First-principles data

## La2ScAlO6 (space group I4/m)
evGW0 from r²SCAN results
least direct gap by evGW0: 5.69 eV